When one Br atom on freestanding h-BN monolayer with a 4-atom nanopore (one N and its 3 nearest neighbours missing) is calculated with r²SCAN+rVV10 (remark: barely checked against measurements), the E(host) + E(free atom) − E(host + atom) at the lowest-energy site is 3.25 eV.